First-principles data

Crystal & Space group & System & Theory & Remark & Result \\
\hline
B$_2$PAs & P$\bar{4}$m2, no. 115 & [100]–[001] shear strain: +3% & PET-MAD-S 1.6 (machine-learned potential) & - & E$_{strained}$ − E$_{unstrained}$ 5.857 meV/atom; tangential stress 4.935 GPa \\
RbBe$_2$F$_5$ & C2, no. 5 & [001]–[010] shear strain: +2.25% & DFT (r2SCAN) & - & E$_{strained}$ − E$_{unstrained}$ 0.389 meV/atom; tangential stress 0.393 GPa \\
Cu3Sn & P63/mmc & +2% biaxial strain in the (0001) plane & DFT (r2SCAN) & doubtful & E$_{strained}$ − E$_{unstrained}$ 5.699 meV/atom \\
Al$_3$P$_2$As & P3m1, no. 156 & +1.5% strain applied along the [1$\bar{1}$00] axis & GFN1-xTB (tight binding) & - & E$_{strained}$ − E$_{unstrained}$ 1.387 meV/atom; tension-positive uniaxial stress 1.385 GPa \\
BaS3 & Aea2 & +1.2% uniaxial strain along [010] & DFT-LDA & - & E$_{strained}$ − E$_{unstrained}$ 0.425 meV/atom; tension-positive uniaxial stress 0.489 GPa \\
Mg$_2$ZnO$_3$ & P$\bar{6}$m2, no. 187 & ε$_{biax}$ = +2% in the (0001) plane, all other strains zero & DFT (PBEsol) & - & E$_{strained}$ − E$_{unstrained}$ 7.920 meV/atom; ⟨σ$_∥$⟩ (tension positive) 5.691 GPa \\
Ga$_2$AlN$_3$ & I$\bar{4}$m2, no. 119 & +0.8% strain applied along the [110] axis & WC & - & E$_{strained}$ − E$_{unstrained}$ 0.386 meV/atom; tension-positive uniaxial stress 1.400 GPa \\
ZnCdSn$_3$O$_8$ & Cm, no. 8 & +0.5% strain applied along the [010] axis & DFT (r2SCAN) & - & E$_{strained}$ − E$_{unstrained}$ 0.244 meV/atom; tension-positive uniaxial stress 1.195 GPa \\
Ba2Cu2Cd2S5 & C2/m & +2% uniaxial strain along [001], other dimensions held & DFT (r2SCAN) & - & E$_{strained}$ − E$_{unstrained}$ 1.925 meV/atom; tension-positive uniaxial stress 1.259 GPa \\
Al$_3$NPAs & Imm2, no. 44 & (001) in-plane biaxial strain of -3% & revTPSS & - & E$_{strained}$ − E$_{unstrained}$ 14.19 meV/atom; ⟨σ$_∥$⟩ (tension positive) -4.368 GPa \\
Be2SnSiAs4 & I-4 & +1.6% biaxial strain in the (110) plane & PET-OMat-S (machine-learned potential) & - & E$_{strained}$ − E$_{unstrained}$ 5.065 meV/atom; ⟨σ$_∥$⟩ (tension positive) 2.333 GPa \\
SrCaYAgSe$_4$ & P2/m, no. 10 & (001) in-plane biaxial strain of +0.8% & DFT (r2SCAN) & - & E$_{strained}$ − E$_{unstrained}$ 0.977 meV/atom; ⟨σ$_∥$⟩ (tension positive) 0.736 GPa \\
polar orthorhombic HfO$_2$ & Pca2$_1$, no. 29 & (001) in-plane biaxial strain of -1% & PET-OMAD-S (machine-learned potential) & - & E$_{strained}$ − E$_{unstrained}$ 3.313 meV/atom; ⟨σ$_∥$⟩ (tension positive) -4.917 GPa \\
MgZrIrIn & F$\bar{4}$3m, no. 216 & +3% strain applied along the [110] axis & MS2 & - & E$_{strained}$ − E$_{unstrained}$ 7.055 meV/atom; tension-positive uniaxial stress 4.369 GPa \\
K$_2$TlTaSe$_4$ & I$\bar{4}$2m, no. 121 & ε$_{biax}$ = -3.6% in the (001) plane, all other strains zero & r2SCAN+D3(BJ)+SOC & - & E$_{strained}$ − E$_{unstrained}$ 13.67 meV/atom; ⟨σ$_∥$⟩ (tension positive) -2.155 GPa \\
RbNa$_2$SbO$_4$ & I$\bar{4}$2m, no. 121 & (001) in-plane biaxial strain of +2% & DFT (r2SCAN) & - & E$_{strained}$ − E$_{unstrained}$ 3.760 meV/atom; ⟨σ$_∥$⟩ (tension positive) 1.762 GPa \\